Calculated properties

body-centered cubic tungsten, +2% biaxial strain parallel to (111) by r2SCAN → basal-plane ρλ 9.320 10⁻¹⁶ Ω m², ρ$_{0λ}$ along c 9.135 10⁻¹⁶ Ω m², E$_{strained}$ − E$_{unstrained}$ 20.34 meV/atom, mean in-plane normal stress in the tension-positive convention 10.31 GPa
α-magnesium, at 8 gigapascals by RPBE → basal-plane ρλ 10.55 10⁻¹⁶ Ω m², ρ$_{0λ}$ along c 9.051 10⁻¹⁶ Ω m²